We ran HSE06 on rhombohedral IrTiV3Zr in R3m, No. 160 and found that its density of states within about 0.4 eV of the Fermi level is 0.394 states/eV per atom and its energy of mixing from Zr2V3Ir and Ti2V3Ir in the R-3m structure is 9.521 meV/atom.
We ran r²SCAN on In substituting for Mo in MoP in P3m1 (1 in 18) and found that its density of states within about 0.4 eV of the Fermi level is 0.373 states/eV per atom.
When a neutral vacancy on the scandium sublattice in tetragonal PS4Sc4 in I4/m, No. 87 (36-atom cell) is calculated with TASK, the density of states within about 0.4 eV of the Fermi level is 0.157 states/eV per atom.
We ran PBEsol on Hf substituting for Nb in NbPtSi in Pnma (1 in 8) and found that its density of states within about 0.4 eV of the Fermi level is 0.553 states/eV per atom.
We ran r²SCAN on platinum incorporated on the cobalt sublattice in hexagonal CoPb3Zr5 in P6_3/mcm, No. 193 (1 in 4) and found that its density of states within about 0.4 eV of the Fermi level is 0.826 states/eV per atom.
When a neutral vacancy on the niobium sublattice (16-fold site) in orthorhombic C2Nb4Si in Cmcm, No. 63 (42-atom cell) is calculated with r²SCAN+SOC, the density of states within about 0.4 eV of the Fermi level is 0.378 states/eV per atom.
When As substituting for Ge in BaRh2Ge2 in I4/mmm (10% As) is calculated with r²SCAN+SOC, the density of states within about 0.4 eV of the Fermi level is 0.329 states/eV per atom.
When tetragonal Pd3Pt2 in I4/mmm, No. 139 is calculated with optB88-vdW, the density of states within about 0.4 eV of the Fermi level is 1.665 states/eV per atom.
We ran PBEsol on V6AlFeN2 in Amm2 and found that its density of states within about 0.4 eV of the Fermi level is 0.887 states/eV per atom, its shear modulus (Hill average) is 89.80 GPa, its Young's modulus (Hill average) is 237.8 GPa, its highest zone-centre vibration of the computed cell is 647.4 cm⁻¹, its energy of mixing from V3FeN and V3AlN in the Cmcm structure is 10.10 meV/atom and its Poisson's ratio (Hill average) is 0.324.
When a neutral vacancy on the silver sublattice (next to 11 Ag and 1 Ir) in tetragonal Ag8Ir in I4/mmm, No. 139 (27-atom cell) is calculated with r²SCAN, the density of states within about 0.4 eV of the Fermi level is 0.454 states/eV per atom.
When monoclinic AuCaPd in C2/m, No. 12 is calculated with SOGGA, the density of states within about 0.4 eV of the Fermi level is 0.368 states/eV per atom.
We ran HSE12s on FeSi-type AlPt and found that its density of states within about 0.4 eV of the Fermi level is 0.196 states/eV per atom.
We ran vdW-DF2 on iron incorporated on the chromium sublattice in rhombohedral Ba3Cr2O8 in R-3m, No. 166 (1 in 4) and found that its density of states within about 0.4 eV of the Fermi level is 0.384 states/eV per atom, its spin polarisation near the Fermi level is 85.32 %, its net spin moment of the cell is 6.001 μB and its largest spin moment on one atom is 2.638 μB.
When neutral antisite ruthenium on the gallium sublattice (5-fold site) in tetragonal Ga2LaNiRu in P4/nmm, No. 129 (30-atom cell) is calculated with HSE06, the density of states within about 0.4 eV of the Fermi level is 0.509 states/eV per atom.
When orthorhombic B5Cr2Ir3 in Imm2, No. 44 is calculated with HSE06, the density of states within about 0.4 eV of the Fermi level is 0.349 states/eV per atom.
We ran r²SCAN on lead incorporated on the aluminum sublattice in monoclinic Al2Y3Zn9 in C2/m, No. 12 (1 in 4) and found that its density of states within about 0.4 eV of the Fermi level is 0.403 states/eV per atom.
We ran HSE06 on a neutral vacancy on the platinum sublattice in tetragonal Al4Ni2PtRu in P4mm, No. 99 (32-atom cell) and found that its density of states within about 0.4 eV of the Fermi level is 0.277 states/eV per atom.
We ran r²SCAN on neutral antisite iron on the niobium sublattice in tetragonal FeNb2 in I4/mmm, No. 139 (27-atom cell) and found that its density of states within about 0.4 eV of the Fermi level is 0.741 states/eV per atom, its spin polarisation near the Fermi level is 12.47 %, its net spin moment of the cell is 11.42 μB and its largest spin moment on one atom is 3.036 μB.
When aluminum incorporated on the boron sublattice (site 3 of 4) in monoclinic B4Co2FeNi in Pm, No. 6 (1 in 16) is calculated with AM05, the density of states within about 0.4 eV of the Fermi level is 0.396 states/eV per atom.
We ran PBEsol+SOC on cubic BaFeO3 and found that its density of states within about 0.4 eV of the Fermi level is 0.275 states/eV per atom, its largest spin moment on one atom is 2.849 μB and its largest orbital moment on one atom, in size is 0.030 μB.
When trigonal Ta3V8Zr in P3m1, No. 156 is calculated with r²SCAN, the density of states within about 0.4 eV of the Fermi level is 1.168 states/eV per atom.
We ran r²SCAN on neutral antisite silver on the magnesium sublattice in tetragonal Ag5MgZn in P4/mmm, No. 123 (28-atom cell) and found that its density of states within about 0.4 eV of the Fermi level is 0.292 states/eV per atom.
We ran HSEsol on Sn substituting for Ga in ZrGaAl2 in I4/mmm (1 in 9) and found that its density of states within about 0.4 eV of the Fermi level is 0.241 states/eV per atom.
When tungsten incorporated on the titanium sublattice in tetragonal CuSn4Ti in P4/mcc, No. 124 (1 in 4) is calculated with HSE06, the density of states within about 0.4 eV of the Fermi level is 0.434 states/eV per atom.